With HSE06, we obtain for a substitutional In impurity at the Al site (In<sub>Al</sub>) in Ca<sub>3</sub>Al<sub>3</sub>Si<sub>2</sub>NbO<sub>14</sub> [P321, #150] (1/6 substitution) a cell length a of 8.088 Å, a c lattice constant of 4.974 Å, an average of the 4 shortest interatomic distances from the doping site of 2.062 Å and a ΔV/V (per-atom volumes) of 3.080 %.
Calculations on Cd substituting for Co in ZnCo2O4 [I41/amd] (1 in 8) with PBEsol yield a cell length a of 5.780 Å, a c lattice constant of 8.144 Å, an average of the 6 shortest interatomic distances from the doping site of 2.204 Å and a ΔV/V (per-atom volumes) of 4.512 %.
Calculations on a (10-10) film of AuBi (about 12 Å thick, with Pb for the outermost Bi) with LDA yield an electronic density of states near the Fermi level (within about 0.2 eV) of 0.359 states/eV per atom.
Calculations on neutral Nb on the Sc site (Nb<sub>Sc</sub>) in NbSc<sub>3</sub>O [Pm-3m, #221] (40-atom simulation cell, with respect to the elemental phases) with r²SCAN-L (remark: doubtful: it includes the strain energy of another functional's geometry) yield a defect formation enthalpy ΔH<sub>f</sub> of 0.24 eV.
Calculations on a substitutional Hf impurity at the Al site (Hf<sub>Al</sub>) in CsCl-type ruthenium aluminide (1/16 substitution) with AM05 (remark: doubtful: it includes the strain energy of another functional's geometry) yield a substitutional energy of -0.41 eV.
Calculations on a neutral vacant Zr site (Va<sub>Zr</sub>) (8-fold site) in Zr<sub>2</sub>Sb [I4/mmm, #139] (30-atom simulation cell, Zr-rich chemical potentials) with GAM (remark: doubtful: it includes the strain energy of another functional's geometry) yield a defect formation enthalpy ΔH<sub>f</sub> of 1.95 eV.
Calculations on a substitutional Al impurity at the Cd site (Al<sub>Cd</sub>) (next to 4 S) in Zn<sub>3</sub>Cd<sub>2</sub>S<sub>3</sub>Se<sub>2</sub> [R3m, #160] (x_Al = 12.5%) with LDA yield a calculated width of the largest electronic gap close to E<sub>F</sub> of 0.619 eV and a calculated energy separation between the highest filled and lowest empty states of 0.000 eV.
Calculations on Ti<sub>5</sub>O [C2/c, #15] with HSE06 yield an electronic density of states near the Fermi level (within about 0.4 eV) of 0.481 states/eV per atom.
Calculations on the (001) WV surface [Imma, #74] (t<sub>film</sub> = 13.0 Å) with PBEsol yield an electronic density of states near the Fermi level (within about 0.2 eV) of 0.934 states/eV per atom.
Calculations on a substitutional Cu impurity at the Fe site (Cu<sub>Fe</sub>) in FeIrCaGe<sub>2</sub> [I-4m2, #119] (1/5 substitution) with r²SCAN+rVV10 yield a substitutional energy of -0.18 eV.
With r²SCAN+D3(BJ), we obtain for neutral Pt on the Te site (Pt<sub>Te</sub>) (site 2 of 2) in Pt<sub>2</sub>Se<sub>3</sub>Te [P1, #1] (supercell size: 36 atoms) an average outward breathing displacement of the defect's nearest neighbours of -0.100 Å and a largest displacement of a host atom of 0.553 Å.
Calculations on a neutral vacant Zn site (Va<sub>Zn</sub>) in ZnGdAsO [P4/nmm, #129] (supercell size: 32 atoms) with PBEsol (remark: doubtful: the result may have an error that comes from the set-up or the analysis) yield an average outward breathing displacement of the defect's nearest neighbours of -0.105 Å.
Calculations on a neutral vacant Cl site (Va<sub>Cl</sub>) (site 2 of 2) in molybdenum dichloride dioxide (MoO<sub>2</sub>Cl<sub>2</sub>) [Cc, #9] (supercell size: 30 atoms) with r2SCAN yield a total spin moment m<sub>s</sub> of the cell of 1 Bohr magnetons.
Calculations on a neutral Al vacancy (site 2 of 2) in Ga4Al2PAs5 [R3] (48-atom cell, from the pure elements) with r²SCAN+rVV10 yield a defect formation enthalpy ΔH<sub>f</sub> of 4.18 eV.
Calculations on ZrZn2Sb [I-4m2] with PBEsol yield an atomic volume of 18.0 Å3/atom.
Calculations on neutral Ru on the Ni site (Ru<sub>Ni</sub>) (site 2 of 3) in Al<sub>4</sub>Ni<sub>3</sub>Ru<sub>3</sub>Nb<sub>2</sub> [P1, #1] (36-atom simulation cell, with respect to the elemental phases) with PBEsol (remark: doubtful: it relaxed to a cell whose proportions differ from the given one's by over 8%) yield a defect formation enthalpy ΔH<sub>f</sub> of -0.30 eV.
With DD-r²SCANH, we obtain for a substitutional S impurity at the Se site (S<sub>Se</sub>) (site 1 of 4) in In<sub>2</sub>Zn<sub>3</sub>Se<sub>6</sub> [R3, #146] (1/18 substitution) a calculated width of the largest electronic gap close to E<sub>F</sub> of 2.105 eV and a calculated energy separation between the highest filled and lowest empty states of 2.105 eV.
Calculations on SrNbIr [P4/nmm] with PBEsol yield a frequency of the lowest Γ-point optical mode (negative values denote imaginary frequencies) of 77.97 cm⁻¹.
With r2SCAN, we obtain for the (11-20) CoFeTi<sub>2</sub>Sb<sub>2</sub> surface [R3m, #160] (t<sub>film</sub> = 6.2 Å) (remark: doubtful) a CBM depth below vacuum of 4.14 eV.
Calculations on a neutral Ge vacancy in La3In4Ge [I4/mcm] (32-atom cell) with optPBE-vdW yield an electronic density of states near the Fermi level (within about 0.4 eV) of 0.678 states/eV per atom.
With MACE-MPA-0+D3(BJ) (machine-learned potential), we obtain for the neutral H interstitial (H<sub>i</sub>) in RuK<sub>2</sub>F<sub>2</sub>Cl<sub>4</sub> [C2/m, #12] (36-atom simulation cell, with respect to the elemental phases) a defect formation enthalpy ΔH<sub>f</sub> of 2.00 eV.
With PBEsol+D3, we obtain for a sheet of InSiTe3 [P-31m] (1 layer) a calculated E<sub>g</sub> (direct) of 0.850 eV.
With HSE06, we obtain for the (010) ZnHg<sub>3</sub>S<sub>4</sub> surface [Cm, #8] (t<sub>film</sub> = 6.1 Å) a CBM depth below vacuum of 4.19 eV.
Calculations on the (110) chalcopyrite zinc germanium nitride surface (t<sub>film</sub> = 4.8 Å) with PBEsol yield a surface formation energy of 1.90 J/m^2.